| formula | symmetry | functional | bare intraband plasma frequency ħω_p [eV] | smallest principal value of unscreened ħω_p [eV] | lowest plasmon excitation energy [eV] | solar absorptance α_s (opaque) [%] | visible transmittance T_vis at a film thickness of 10 nm [%] | spectral width of the hyperbolic regime [eV] |
|---|---|---|---|---|---|---|---|---|
| Al2Pt5Y | I4/mmm | r²SCAN | 4.13 | 4.05 | 16.27 | 46 | 20 | 0.00 |